DFT results

C16H8F6O6S2 (space group #2), at 6 GPa; HSE06+D3; maximum first-shell H–neighbour separation r_max 1.077 Å; relative volume variation -19.88 %